DFT results

We ran BEEF-vdW on rev-vdW-DF2 geometries on an ordered monolayer of the thiol C18H38S (R-SH → RS* + ½ H2, R = octadecyl) on bare Mo(110) surface (1-molecule cell, 3.58 molecules/nm²) (remark: not checked against measurements) and found that its ΔE_rxn per molecule (vs uncoated surface + gas, negative if favourable) is -3.43 eV and its WF of the uncoated surface is 4.79 eV.
When the gas-phase dissociative electron attachment e⁻ + Ti(SiH3)(OMe)3 → Ti(SiH3)(OMe)2 + OCH3⁻ is calculated with PBE0-D3(BJ)//ωB97X-D3(BJ) (remark: not checked against measurements), the thermodynamic threshold energy at 0 K is 2.82 eV.
When Cu at the Ir(111)/β-Si3N4(0001) coincidence interface (interfacial solute density of one atom per 1.60 nm², 25:3 surface cells in coincidence at 30°, Si3N4 side strained by 3.2% and 3.2%) is calculated with DFT (r2SCAN) (remark: not checked against measurements; an idealized interface, with no sites tried inside the Si3N4; may not be fully relaxed; includes a transfer of charge that parted faces wouldn't have), the free-surface segregation energy, solute on the Si3N4 fracture surface, referenced to a substitutional site in bulk iridium (negative if bound) is 0.37 eV.
We ran r2SCAN+rVV10//rev-vdW-DF2 on the (301) surface of Pt2Si (platinum silicide) in I4/mmm, no. 139 (outer planes as cut: Si/Pt/Pt/Si at depths of 0.0/0.3/1.0/1.3 Å, axes: 4.0 × 4.0 × 6.0 Å) (remark: not checked against measurements) and found that its workfunction is 5.1 eV. In the lab, Pt2Si (I4/mmm) shows a work function of 5.6 eV.
We ran LAK ΔSCF on r2SCAN geometries on a Ga atom (with a share of the trapped electrons; neighbours O at 1.83, 1.90 and 1.91 Å; nearest metal Ga at 2.46 Å; 1.74 Å from the defect) at an O vacancy holding one H (charge -1; as H on metal; the missing O was bonded to 2 Ga and 1 Zn; nearest metals Ga at 1.6 Å, Ga at 1.7 Å, Zn at 2.1 Å, Zn at 2.6 Å and Zn at 3.5 Å) in a-Ga-Zn-O (cation ratio Ga:Zn = 1:2) (remark: not checked against measurements; a learned potential made the glass; metals trap two of the electrons, and in HSE06 such forms are almost never as stable as charge +1; without the cell's charged background, about 0.2 eV higher per unit of positive charge) and found that its ΔE_B(Ga 2p) with respect to the pristine-film Ga average is -0.64 eV.
When H2O2 on CH3-terminated Si(111), all top-layer Si dangling bonds capped by CH3 (undissociated, 0.87 molecules/nm²) is calculated with r2SCAN+rVV10 (remark: at best metastable, as a reacted form is lower in r2SCAN+rVV10), the nearest nonbonded approach of adsorbate H to surface C is 2.36 Å, the largest Δr(O–H) upon adsorption is 0.004 Å and the largest change in O–O bond distance upon adsorption is -0.001 Å.
When a vacancy of O next to a vacancy of Si in alpha-quartz SiO2 in P3221 (net spin 0 μB at charge +2 and 1 μB at charge +1, in a metastable form at charge +2) is calculated with hybrid DFT (HSE06) (remark: a lower electronic state was found; it has rearranged away from the named sites; one charge is never the lowest (negative U); an unsure charge correction; other motions may carry the capture; the carrier changes its orbital on the way; one vibration describes it poorly; from an extrapolated curve; such barriers missed their lab check, and real ones can be far lower), the Marcus barrier for electron capture in charge state +2 is 0.40 eV.
We ran PBEsol ΔSCF on r2SCAN+rVV10 geometries on an F atom (bonded to 2 Al of the surface) of reacted ClF3 (split into Cl (on Al and Ni) and 3 × F (on Al)) on bare NiAl (110) substrate (coverage 1.08 × 10¹⁴ cm⁻²) (remark: not checked against measurements; other products may be lower) and found that its F 1s BE shift (adsorbate-free surface's work function added, ref. average of the inequivalent Cl-bonded F atoms in ClF3 gas) is -3.02 eV.
When an O atom (bonded to 4 In; 3.37 Å from the defect) at an O vacancy holding one H (charge +1; as H on metal; the missing O was bonded to 3 In; nearest metals In at 1.9 Å, In at 2.0 Å, In at 2.9 Å, In at 3.6 Å and In at 3.7 Å) in amorphous In2O3 is calculated with LAK on r2SCAN geometries (remark: such values missed their lab check; a learned potential made the glass), the ¹⁷O quadrupolar coupling constant C_Q is -3.08 MHz.
When the splitting of surface-bound RuO into adsorbed ruthenium and oxygen atoms on Al-terminated RuAl(100) is calculated with harmonic transition-state theory on r2SCAN+rVV10//rev-vdW-DF2 (remark: the same calculation in rev-vdW-DF2 missed its lab check on barriers; the program warned about an electronic state), the 200 °C forward rate constant, log10(k/s⁻¹) is 7.3, the 300 °C forward rate constant, log10(k/s⁻¹) is 8.3, the 400 °C forward rate constant, log10(k/s⁻¹) is 9.0 and the log10 of the reverse rate constant in s⁻¹ at 300 °C, per site at unit coverages is 6.0.
When an isolated neutral Zn–Te atom pair (CM-frame energies, classical scattering off the repulsive wall of the lowest electronic state found) is calculated with scalar-relativistic PBE0 (remark: not checked against measurements), the momentum-transfer cross section at 100 eV is 4.41 Å², the momentum-transfer cross section at 300 eV is 2.85 Å², the momentum-transfer cross section at 1000 eV is 1.60 Å² and the momentum-transfer cross section at 3000 eV is 0.840 Å².
We ran r2SCAN+rVV10 on the ligand transfer F* + Al(C2H5)3 → C2H5* + AlF(C2H5)2, which hands C2H5 to a top Zn atom (originally bonded to 4 F and 1 O) on fluorine-passivated wurtzite ZnO(10-10) with 11.9 fluorine atoms per nm² (1.34 nm² supercell) (remark: this method missed its lab check on barriers; a higher saddle may lie on the way; a lower path may exist; its electronic state is in doubt; the surface is metastable, as it has a lower form) and found that its reverse activation energy from the adsorbed products is 1.10 eV and its highest overall barrier between any state and a later state, with the desorption step counted is 1.82 eV.